At the PET-OMAD-S (machine-learned potential) level, tetragonal KN3 (uniaxially strained by -1% along [100]) shows an E(ε) − E(0) of 0.191 meV per atom and an applied uniaxial stress (σ > 0 for tension) of -0.388 GPa.
At the PET-OMat-S (machine-learned potential) level, Y2BiO2 (I4/mmm) (uniaxially strained by +4.5% along [100]) shows an E(ε) − E(0) of 13.45 meV per atom and an applied uniaxial stress (σ > 0 for tension) of 5.617 GPa.
At the GGA-PBEsol level, YScInN3 (Imm2) (-1% (001) biaxial strain) shows an E(ε) − E(0) of 3.159 meV per atom and an avg. in-plane stress (+ = tension) of -3.960 GPa.
At the PET-MAD-S 1.6 (machine-learned potential) level, Cd2Mg3S2Te3 (R3m) (+2% (0001) biaxial strain, out-of-plane dimension fixed) shows an E(ε) − E(0) of 6.971 meV per atom and an avg. in-plane stress (+ = tension) of 1.800 GPa.
At the GGA-PBEsol level, BaSrHf2O6 (R3) (shear strain of +2.25% between the [0001] and [11-20] directions) shows an E(ε) − E(0) of 1.029 meV per atom and a shear stress component of 0.969 GPa.
According to GGA-PBEsol, stishovite (SiO2) (P42/mnm) (ε = -3% along [100], all other strain components zero) has an E(ε) − E(0) of 9.932 meV per atom and an applied uniaxial stress (σ > 0 for tension) of -13.63 GPa.
According to GGA-PBEsol, NaCdPO4 (I-4) (+3% biaxial strain in the (100) plane, other dimensions held) has an E(ε) − E(0) of 9.200 meV per atom and an avg. in-plane stress (+ = tension) of 2.984 GPa.
At the r²SCAN level, LaBiAl2O6 (Imm2) (uniaxially strained by +3% along [100]) shows an E(ε) − E(0) of 8.993 meV per atom and an applied uniaxial stress (σ > 0 for tension) of 8.572 GPa.
According to MACE-MPA-0 (machine-learned potential), YSc5AlN7 (R3m) (-1% uniaxial strain along [1-100]) has an E(ε) − E(0) of 1.226 meV per atom and an applied uniaxial stress (σ > 0 for tension) of -3.434 GPa.
According to PET-OMAD-S (machine-learned potential), Pt2Mo-type VNi2 (Immm) (-0.8% (001) biaxial strain) has an E(ε) − E(0) of 1.932 meV per atom and an avg. in-plane stress (+ = tension) of -3.552 GPa.
According to LDA, PbSnTe2 (R3m) (uniaxially strained by +2.4% along [1-100]) has an E(ε) − E(0) of 2.451 meV per atom and an applied uniaxial stress (σ > 0 for tension) of 1.016 GPa.
According to HSE03, Sc4PSe3 (Pm-3m) (+1% (111) biaxial strain) has an E(ε) − E(0) of 1.793 meV per atom and an avg. in-plane stress (+ = tension) of 1.434 GPa.
According to r²SCAN, alpha-PbO2-type SnO2 (Pbcn) (+2.4% (001) biaxial strain, out-of-plane dimension fixed) has an E(ε) − E(0) of 17.91 meV per atom and an avg. in-plane stress (+ = tension) of 9.518 GPa.
According to BEEF-vdW, Na3AuO (Pm-3m) (+3% biaxial strain in the (001) plane, other dimensions held) has an E(ε) − E(0) of 7.206 meV per atom and an avg. in-plane stress (+ = tension) of 1.957 GPa.
According to SevenNet-0 (machine-learned potential), RbAsS2 (Cc) (+2% biaxial strain in the (010) plane) has an E(ε) − E(0) of 2.225 meV per atom and an avg. in-plane stress (+ = tension) of 0.485 GPa.
According to r²SCAN, CdZn3Se2Te2 (R3m) (uniaxially strained by +1.5% along [11-20]) has an E(ε) − E(0) of 1.121 meV per atom and an applied uniaxial stress (σ > 0 for tension) of 0.873 GPa.
According to LDA, NiSi2P3 (Imm2) (+3% uniaxial strain along [100]) (remark: doubtful) has an E(ε) − E(0) of 6.683 meV per atom.
At the r²SCAN level, La4Se3O4 (Amm2) (-2.4% (010) biaxial strain) (remark: doubtful) shows an E(ε) − E(0) of 11.51 meV per atom.
At the PET-OMat-S (machine-learned potential) level, Ta4CoSi (I422) (uniaxially strained by +0.8% along [110]) shows an E(ε) − E(0) of 0.754 meV per atom and an applied uniaxial stress (σ > 0 for tension) of 1.900 GPa.
According to r2SCAN+rVV10, AlSnTe3 (P-31m) (-2% (0001) biaxial strain) has an E(ε) − E(0) of 9.415 meV per atom and an avg. in-plane stress (+ = tension) of -2.430 GPa.
At the MACE-MPA-0 (machine-learned potential) level, ScGaAl2N4 (P3m1) (-0.5% uniaxial strain along [0001]) shows an E(ε) − E(0) of 0.200 meV per atom and an applied uniaxial stress (σ > 0 for tension) of -1.074 GPa.
At the LDA level, PbCdSn2Se4 (P2/m) (+0.8% biaxial strain in the (001) plane) shows an E(ε) − E(0) of 0.813 meV per atom and an avg. in-plane stress (+ = tension) of 0.640 GPa.
At the LDA level, MgBi2Te4 (R-3m) (shear strain of +2.4% between the [0001] and [1-100] directions) shows an E(ε) − E(0) of 1.677 meV per atom and a shear stress component of 0.728 GPa.
At the r²SCAN level, cinnabar-type CdTe (P3121) (+1% uniaxial strain along [1-100], other dimensions held) shows an E(ε) − E(0) of 0.621 meV per atom and an applied uniaxial stress (σ > 0 for tension) of 0.635 GPa.